DFT results

Q: What does DFT (PBEsol) give for In4Al2N3As3 (P3m1)?
A: The volume per atom is 19 A^3/atom.

Task: estimate the r2SCAN+rVV10 result for IrCo4Al5 (P4/mmm).
Answer: volume per atom 12 A^3/atom

Task: estimate the HSE06+D3 result for RuN3O3Br (P63mc).
Answer: volume per atom 19 A^3/atom

Q: What does OFR2 give for TiMo (Fd-3m)?
A: The volume per atom is 16 A^3/atom.